At the PET-MAD-S 1.6 (machine-learned potential) level, MgZr2N3 (Pnma) shows a Hill shear modulus of 157.1 GPa, a Young's modulus (Voigt–Reuss–Hill average) of 379.8 GPa, a Poisson's ratio (Voigt–Reuss–Hill average) of 0.209, a polycrystalline longitudinal elastic wave velocity vl of 8.473 km s⁻¹, a vt (polycrystal) of 5.141 km s⁻¹ and a ΘD (elastic) of 747.5 K.